Simulation summary

Compound & Space group & Case & Method & Remark & Result \\
\hline
Pd5 Si2 & C2/c & (111) facet & DFT-r2SCAN & on (111), next to Pd & energy barrier for H2 dissociation from the molecularly adsorbed state (r²SCAN) 0.43 eV; r2SCAN dissociative adsorption energy of H2 (adjacent fragments) -0.28 eV; transition-state energy E_TS for dissociative adsorption of H2 (r²SCAN) -0.01 eV \\
N10 Sc5 Zr4 & C2/m & (010) facet & DFT-r2SCAN & on (010), next to N and Zr & energy barrier for H2 dissociation from the molecularly adsorbed state (r²SCAN) 0.37 eV; r2SCAN activation energy for H2 dissociation from the gas phase 0.243 eV; r2SCAN dissociative adsorption energy of H2 (adjacent fragments) -0.45 eV; transition-state energy E_TS for dissociative adsorption of H2 (r²SCAN) 0.24 eV \\
Zr5O2N & C2/c & (311) surface & DFT-r2SCAN & on (311), next to Zr & energy barrier for H2 dissociation from the molecularly adsorbed state (r²SCAN) 0.05 eV; r2SCAN dissociative adsorption energy of H2 (adjacent fragments) -2.16 eV; transition-state energy E_TS for dissociative adsorption of H2 (r²SCAN) -0.43 eV \\
Co1 Fe4 & I4/mmm & (110) facet & DFT-r2SCAN & on (110), next to Fe & energy barrier for H2 dissociation from the molecularly adsorbed state (r²SCAN) 0.00 eV; r2SCAN dissociative adsorption energy of H2 (adjacent fragments) -1.51 eV; transition-state energy E_TS for dissociative adsorption of H2 (r²SCAN) -0.35 eV \\
Ba2HfO4 & I4/mmm & (001) surface & DFT-r2SCAN & on (001), next to Ba and O & energy barrier for H2 dissociation from the molecularly adsorbed state (r²SCAN) 0.18 eV; r2SCAN activation energy for H2 dissociation from the gas phase 0.074 eV; r2SCAN dissociative adsorption energy of H2 (adjacent fragments) 0.02 eV; transition-state energy E_TS for dissociative adsorption of H2 (r²SCAN) 0.07 eV \\
Th1 Zn12 & I4/mmm & (101) facet & DFT-r2SCAN & on the first side of (101), next to Th and Zn & energy barrier for H2 dissociation from the molecularly adsorbed state (r²SCAN) 0.48 eV; r2SCAN activation energy for H2 dissociation from the gas phase 0.251 eV; r2SCAN dissociative adsorption energy of H2 (adjacent fragments) -0.40 eV; transition-state energy E_TS for dissociative adsorption of H2 (r²SCAN) 0.25 eV \\
zincblende magnesium selenide & - & (110) facet & DFT-r2SCAN & on (110), next to Mg and Se & energy barrier for H2 dissociation from the molecularly adsorbed state (r²SCAN) 1.52 eV; r2SCAN activation energy for H2 dissociation from the gas phase 1.395 eV; r2SCAN dissociative adsorption energy of H2 (adjacent fragments) 1.08 eV; transition-state energy E_TS for dissociative adsorption of H2 (r²SCAN) 1.40 eV \\
Hf3 N4 Zr2 & C2/m & (31-2) facet & DFT-r2SCAN & on (31−2), next to Hf & energy barrier for H2 dissociation from the molecularly adsorbed state (r²SCAN) 0.41 eV; r2SCAN activation energy for H2 dissociation from the gas phase 0.163 eV; transition-state energy E_TS for dissociative adsorption of H2 (r²SCAN) 0.16 eV \\
ordered ZnSe0.75S0.25 & R3m & (11-20) facet & DFT-r2SCAN & on (11−20), next to S and Zn & energy barrier for H2 dissociation from the molecularly adsorbed state (r²SCAN) 1.14 eV; r2SCAN activation energy for H2 dissociation from the gas phase 1.08 eV; r2SCAN dissociative adsorption energy of H2 (adjacent fragments) 0.82 eV; transition-state energy E_TS for dissociative adsorption of H2 (r²SCAN) 1.08 eV \\
Mn1 N2 W1 & Pbcm & (001) facet & DFT-r2SCAN & on (001), next to Mn & energy barrier for H2 dissociation from the molecularly adsorbed state (r²SCAN) 0.03 eV; transition-state energy E_TS for dissociative adsorption of H2 (r²SCAN) -0.41 eV; r2SCAN dissociative adsorption energy of H2 (adjacent fragments) -1.18 eV \\
Ag2CdGeTeSe3 & Cm & (010) surface & DFT-r2SCAN & on (010), nearest to Ag and Se & energy barrier for H2 dissociation from the molecularly adsorbed state (r²SCAN) 0.92 eV; r2SCAN activation energy for H2 dissociation from the gas phase 0.848 eV; transition-state energy E_TS for dissociative adsorption of H2 (r²SCAN) 0.85 eV \\
Ge2 La1 Ni3 & P63/mmc & (10-14) facet & DFT-r2SCAN & on (10−14), next to Ni & energy barrier for H2 dissociation from the molecularly adsorbed state (r²SCAN) 0.09 eV; transition-state energy E_TS for dissociative adsorption of H2 (r²SCAN) -0.29 eV \\
Pa1 Sb1 Sn1 & I4/mmm & (001) facet & DFT-r2SCAN & on (001), next to Pa and Sb & energy barrier for H2 dissociation from the molecularly adsorbed state (r²SCAN) 1.05 eV; r2SCAN activation energy for H2 dissociation from the gas phase 0.896 eV; r2SCAN dissociative adsorption energy of H2 (adjacent fragments) 0.60 eV; transition-state energy E_TS for dissociative adsorption of H2 (r²SCAN) 0.90 eV \\
Cu1 La2 O6 Sn1 & P21/m & (001) facet & DFT-r2SCAN & on (001), next to La and O & energy barrier for H2 dissociation from the molecularly adsorbed state (r²SCAN) 0.45 eV; r2SCAN activation energy for H2 dissociation from the gas phase 0.256 eV; transition-state energy E_TS for dissociative adsorption of H2 (r²SCAN) 0.26 eV \\
6H-BaFeO3 & P63/mmc & (10-11) facet & DFT-r2SCAN & on (10−11), next to Fe and O & energy barrier for H2 dissociation from the molecularly adsorbed state (r²SCAN) 0.88 eV; r2SCAN activation energy for H2 dissociation from the gas phase 0.804 eV; transition-state energy E_TS for dissociative adsorption of H2 (r²SCAN) 0.80 eV \\
Ba6 O14 Ru3 & P3 & (01-11) facet & DFT-r2SCAN & on the second side of (01−11), next to Ba and O & energy barrier for H2 dissociation from the molecularly adsorbed state (r²SCAN) 0.37 eV; r2SCAN activation energy for H2 dissociation from the gas phase 0.262 eV; r2SCAN dissociative adsorption energy of H2 (adjacent fragments) 0.14 eV; transition-state energy E_TS for dissociative adsorption of H2 (r²SCAN) 0.26 eV \\
In15SnO24 & R-3 & (0001) surface & DFT-r2SCAN & on (0001), next to In and O & energy barrier for H2 dissociation from the molecularly adsorbed state (r²SCAN) 0.64 eV; r2SCAN activation energy for H2 dissociation from the gas phase 0.575 eV; transition-state energy E_TS for dissociative adsorption of H2 (r²SCAN) 0.58 eV \\
Hf2 Ni1 P1 & P21/m & (10-1) facet & DFT-r2SCAN & on (10−1), next to Ni & energy barrier for H2 dissociation from the molecularly adsorbed state (r²SCAN) 0.01 eV; transition-state energy E_TS for dissociative adsorption of H2 (r²SCAN) -0.55 eV \\
ordered Hf0.5Zr0.5N & R-3m & (10-14) facet & DFT-r2SCAN & on (10−14), next to Zr & energy barrier for H2 dissociation from the molecularly adsorbed state (r²SCAN) 0.52 eV; r2SCAN activation energy for H2 dissociation from the gas phase 0.34 eV; transition-state energy E_TS for dissociative adsorption of H2 (r²SCAN) 0.34 eV \\
O5 Sc4 & I4/m & (001) facet & DFT-r2SCAN & on (001), next to Sc & energy barrier for H2 dissociation from the molecularly adsorbed state (r²SCAN) 0.38 eV; r2SCAN activation energy for H2 dissociation from the gas phase 0.27 eV; r2SCAN dissociative adsorption energy of H2 (adjacent fragments) -0.86 eV; transition-state energy E_TS for dissociative adsorption of H2 (r²SCAN) 0.27 eV \\
Be1 S4 Zn3 & R3m & (11-20) facet & DFT-r2SCAN & on (11−20), next to S and Zn & energy barrier for H2 dissociation from the molecularly adsorbed state (r²SCAN) 1.06 eV; r2SCAN activation energy for H2 dissociation from the gas phase 0.987 eV; r2SCAN dissociative adsorption energy of H2 (adjacent fragments) 0.79 eV; transition-state energy E_TS for dissociative adsorption of H2 (r²SCAN) 0.99 eV \\
thiospinel copper cobalt sulfide & - & (100) facet & DFT-r2SCAN & on (100), next to Co and S & energy barrier for H2 dissociation from the molecularly adsorbed state (r²SCAN) 0.71 eV; r2SCAN activation energy for H2 dissociation from the gas phase 0.491 eV; r2SCAN dissociative adsorption energy of H2 (adjacent fragments) 0.02 eV; transition-state energy E_TS for dissociative adsorption of H2 (r²SCAN) 0.49 eV \\
Cd1 Ga3 Sr1 & I-4m2 & (112) facet & DFT-r2SCAN & on (112), next to Ga & energy barrier for H2 dissociation from the molecularly adsorbed state (r²SCAN) 0.76 eV; r2SCAN activation energy for H2 dissociation from the gas phase 0.661 eV; transition-state energy E_TS for dissociative adsorption of H2 (r²SCAN) 0.66 eV \\
Ba4Ga3Si & Pmm2 & (001) surface & DFT-r2SCAN & on the second side of (001), next to Ba and Ga & energy barrier for H2 dissociation from the molecularly adsorbed state (r²SCAN) 0.17 eV; r2SCAN activation energy for H2 dissociation from the gas phase 0.06 eV; r2SCAN dissociative adsorption energy of H2 (adjacent fragments) -0.64 eV; transition-state energy E_TS for dissociative adsorption of H2 (r²SCAN) 0.06 eV \\
Y3Rh & Pnma & (010) surface & DFT-r2SCAN & on (010), next to Y & energy barrier for H2 dissociation from the molecularly adsorbed state (r²SCAN) 0.08 eV; r2SCAN dissociative adsorption energy of H2 (adjacent fragments) -1.83 eV; transition-state energy E_TS for dissociative adsorption of H2 (r²SCAN) -0.08 eV \\
Cu2ZnGeTe3S & Cm & (010) surface & DFT-r2SCAN & on (010), next to Cu & energy barrier for H2 dissociation from the molecularly adsorbed state (r²SCAN) 0.80 eV; r2SCAN activation energy for H2 dissociation from the gas phase 0.724 eV; transition-state energy E_TS for dissociative adsorption of H2 (r²SCAN) 0.72 eV \\
chalcopyrite lithium indium diselenide & I-42d & (110) facet & DFT-r2SCAN & on (110), nearest to In and Se & energy barrier for H2 dissociation from the molecularly adsorbed state (r²SCAN) 1.18 eV; r2SCAN dissociative adsorption energy of H2 (adjacent fragments) 0.04 eV \\
CdAu2GeTe2S2 & C2 & (101) surface & DFT-r2SCAN & on (101), next to Au & energy barrier for H2 dissociation from the molecularly adsorbed state (r²SCAN) 0.63 eV; r2SCAN activation energy for H2 dissociation from the gas phase 0.555 eV; r2SCAN dissociative adsorption energy of H2 (adjacent fragments) 0.33 eV; transition-state energy E_TS for dissociative adsorption of H2 (r²SCAN) 0.56 eV \\
ordered NiIn0.2Al0.8 & P4/mmm & (110) facet & DFT-r2SCAN & on (110), next to Ni & energy barrier for H2 dissociation from the molecularly adsorbed state (r²SCAN) 0.14 eV; r2SCAN dissociative adsorption energy of H2 (adjacent fragments) -0.16 eV \\
Mg3TeO6 & R-3 & (01-12) surface & DFT-r2SCAN & on (01−12), nearest to Mg and O & energy barrier for H2 dissociation from the molecularly adsorbed state (r²SCAN) 0.54 eV; r2SCAN activation energy for H2 dissociation from the gas phase 0.296 eV; transition-state energy E_TS for dissociative adsorption of H2 (r²SCAN) 0.30 eV \\
Mo1 O2 Sc1 & P2/c & (001) facet & DFT-r2SCAN & on (001), next to Mo & energy barrier for H2 dissociation from the molecularly adsorbed state (r²SCAN) 0.91 eV; r2SCAN activation energy for H2 dissociation from the gas phase 0.809 eV; r2SCAN dissociative adsorption energy of H2 (adjacent fragments) 0.14 eV; transition-state energy E_TS for dissociative adsorption of H2 (r²SCAN) 0.81 eV \\
In3 N2 Y9 & P-3m1 & (0001) facet & DFT-r2SCAN & on (0001), next to Y & energy barrier for H2 dissociation from the molecularly adsorbed state (r²SCAN) 0.10 eV; r2SCAN dissociative adsorption energy of H2 (adjacent fragments) -1.53 eV; transition-state energy E_TS for dissociative adsorption of H2 (r²SCAN) -0.08 eV \\